{"compound": "Cu2Fe2O13Sr2Y4", "space_group": "C2/c", "method": "HSE06 hybrid DFT", "maximum absolute local magnetic moment on Fe (atomic-sphere integration) [μ_B]": 3.75, "maximum absolute local magnetic moment on Cu (atomic-sphere integration) [μ_B]": 0.69, "maximum absolute local magnetic moment on O (atomic-sphere integration) [μ_B]": 0.21}
{"compound": "Br2Cl5K3Mn2", "space_group": "I4/mmm", "method": "HSE06 hybrid DFT", "maximum absolute local magnetic moment on Mn (atomic-sphere integration) [μ_B]": 4.44}